Calculated properties

Na1 O3 Rb1 Se1 (space group P-3m1) was studied in r²SCAN+rVV10, where its formation energy equals -1.62 eV/atom.

Within PBEsol, rutile-type ZrO2 is found to have a formation energy of -3.45 eV/atom. As measured, ZrO2 (phase not stated) has a formation enthalpy of -3.731 eV/atom (298 K).